r2SCAN+D3(BJ) gives Nb substituting for V (next to 6 Se) in Hf3V2Se9Te [P3m1] (1 in 6) a lattice constant a of 3.671 Å, a lattice constant c of 30.95 Å, a mean distance from the doped site to its 6 nearest neighbours of 2.606 Å and a change in volume per atom of 0.744 %.
r2SCAN+D3(BJ) gives S substituting for I in H4NI [P4/nmm] (1 in 8) a lattice constant a of 6.085 Å, a lattice constant c of 4.322 Å, a mean distance from the doped site to its 4 nearest neighbours of 2.159 Å and a change in volume per atom of -0.215 %.
r2SCAN meta-GGA gives Sn2Ru3S2 [R-3m, No. 166] a lattice constant a of 5.634 Å and a lattice constant c of 13.38 Å.
r2SCAN meta-GGA gives Pd4RhCa5 [P4/mmm, No. 123] a lattice constant a of 3.541 Å, a lattice constant c of 16.76 Å, a density of 5.763 g/cm³, a mean distance to the nearest neighbour of 3.006 Å and a shortest distance between two atoms of 2.976 Å.
r2SCAN meta-GGA predicts that an Al_Ga center (8-fold site) in Ga3Ni4Mg [R-3m, No. 166] (1/12 substitution) has a lattice constant a of 4.102 Å, a lattice constant c of 20.15 Å, a mean distance from the doped site to its 8 nearest neighbours of 2.467 Å and a change in volume per atom of -0.172 %.
r2SCAN meta-GGA gives Mo3Ti5C2N2 [C2, No. 5] a lattice constant a of 5.887 Å, a lattice constant b of 8.679 Å and a lattice constant c of 5.945 Å.
r2SCAN meta-GGA gives Lu substituting for Sr in Sr2CaMoO6 [P21/c] (1 in 8) a lattice constant a of 5.707 Å, a lattice constant b of 5.866 Å, a lattice constant c of 9.901 Å, a mean distance from the doped site to its 8 nearest neighbours of 2.478 Å and a change in volume per atom of -1.403 %.
r2SCAN meta-GGA predicts that Cu2Co8NbTi [Cm, No. 8] (remark: doubtful) has a lattice constant a of 8.117 Å, a lattice constant b of 4.692 Å and a lattice constant c of 8.154 Å.